ordered WS₀.₅Se₁.₅ (space group P3m1, no. 156), -0.5% [11̄00] uniaxial strain by PBE+D3(BJ) -> cell volume per atom 19 Å3/atom